{"formula": "perovskite PbTiO3 with 4 Ti replaced by Zr in a supercell of 8 formula units", "case": "single SQS, fully relaxed, space group Cc, pseudocubic a ≤ b ≤ c", "xc": "DFT (LDA)", "remark": "not checked against measurements; includes local shifts around the defects", "polar displacement parallel to a averaged over titanium sites [Å]": 0.116, "mean polar off-centring of titanium along the b axis [Å]": 0.176, "c component of the average Ti polar displacement [Å]": 0.176}
{"formula": "(001)-oriented SrTiO3/SrZrO3 perovskite superlattice", "case": "stacking 1/3, all stresses relaxed, Pc structure, pc axes, a no longer than b", "xc": "r²SCAN+rVV10", "remark": "not checked against measurements; omits the quantum motion that keeps real SrTiO3 non-polar", "polar displacement parallel to a averaged over titanium sites [Å]": 0.153, "mean polar off-centring of titanium along the b axis [Å]": 0.153, "c component of the average Ti polar displacement [Å]": 0.003}
{"formula": "rutile-phase TiO2 containing 1 Dy and 1 Ta in place of Ti atoms per 16 formula units", "case": "lowest-energy arrangement identified, zero stress, space group Cm (No. 8), axes of the ideal rutile cell with a ≤ b", "xc": "DFT-PBEsol", "remark": "not checked against measurements; the rutile cell can't hold a distortion that may lower it; functionals disagree on how polar it is; undoped rutile TiO2 comes out much too soft; includes local shifts around the defects", "polar displacement parallel to a averaged over titanium sites [Å]": 0.002, "mean polar off-centring of titanium along the b axis [Å]": 0.002, "c component of the average Ti polar displacement [Å]": 0.073, "P_ion (formal charges) [μC/cm²]": 13.5}
{"formula": "perovskite CaTiO3:Na,Ta (1 Na_Ca + 1 Ta_Ti per 8 f.u.)", "case": "one quasirandom arrangement, vanishing stress tensor, sp. gr. P1, pseudocubic directions labeled so that a ≤ b ≤ c", "xc": "DFT-PBEsol", "remark": "not checked against measurements; the perovskite cell's tilts and polarity may come from its cation order; includes local shifts around the defects", "polar displacement parallel to a averaged over titanium sites [Å]": 0.018, "mean polar off-centring of titanium along the b axis [Å]": 0.016, "c component of the average Ti polar displacement [Å]": 0.076}
{"formula": "Zn-doped rutile TiO2 (1 Zn on Ti sites and 1 on interstitial sites per 8 f.u.)", "case": "lowest-energy configuration found, relaxed to zero stress, space group P1, parent rutile axes with a ≤ b", "xc": "r²SCAN+rVV10", "remark": "not checked against measurements; functionals give different forms of the rutile cell; functionals disagree on whether it's polar; undoped rutile TiO2 comes out much too soft; includes local shifts around the defects", "polar displacement parallel to a averaged over titanium sites [Å]": 0.051, "mean polar off-centring of titanium along the b axis [Å]": 0.025, "c component of the average Ti polar displacement [Å]": 0.021}
{"formula": "Sr5Ti4O13:Pb (Ruddlesden-Popper structure, 1 Pb in place of Sr per 2 f.u.)", "case": "relaxed to zero stress, space group P1, axes of the undistorted Ruddlesden-Popper cell, a ≤ b", "xc": "r²SCAN+rVV10", "remark": "not checked against measurements; includes local shifts around the defects", "polar displacement parallel to a averaged over titanium sites [Å]": 0.001, "mean polar off-centring of titanium along the b axis [Å]": 0.026, "c component of the average Ti polar displacement [Å]": 0.006}
{"formula": "V-doped anatase TiO2 (4 V on Ti sites and 1 Ti vacancy per 16 formula units)", "case": "lowest-energy config. found, stress σ = 0, s.g. C2, ideal anatase axes a ≤ b", "xc": "DFT (LDA)", "remark": "not checked against measurements; includes local shifts around the defects", "polar displacement parallel to a averaged over titanium sites [Å]": 0.007, "mean polar off-centring of titanium along the b axis [Å]": 0.007, "c component of the average Ti polar displacement [Å]": 0.000}
{"formula": "anatase polymorph of TiO2 with substitution of 1 Ti by W and 2 O by N in every 16 formula units", "case": "most favorable arrangement found, cell and ions relaxed, space group Pm, axes referred to ideal anatase, a ≤ b", "xc": "DFT (LDA)", "remark": "not checked against measurements; includes local shifts around the defects", "polar displacement parallel to a averaged over titanium sites [Å]": 0.000, "mean polar off-centring of titanium along the b axis [Å]": 0.000, "c component of the average Ti polar displacement [Å]": 0.002, "P_ion (formal charges) [μC/cm²]": 4.1}
{"formula": "anatase-type TiO2 with Ti-site co-doping by 1 Y and 1 P per 16 formula units", "case": "most favorable arrangement found, cell and ions relaxed, space group Pm, axes referred to ideal anatase, a ≤ b", "xc": "DFT-PBEsol", "remark": "not checked against measurements; includes local shifts around the defects", "polar displacement parallel to a averaged over titanium sites [Å]": 0.000, "mean polar off-centring of titanium along the b axis [Å]": 0.005, "c component of the average Ti polar displacement [Å]": 0.000}